Computed values

Calculations on trigonal Co3 Ni3 Pd2 (P3m1) with HSE (remark: doubtful: the cell isn't fully relaxed) yield a density of states within about 0.4 eV of the Fermi energy of 0.452 states/eV per atom, a DOS spin polarization near E_F of -45.05 % and a maximum site-projected spin moment of 2.361 μB.

Calculations on cubic O8 Sr6 Zr1 (Fm-3m) with GGA-PBEsol (remark: doubtful) yield a harmonic average of the effective mass of holes over crystal directions of 1.271 m0.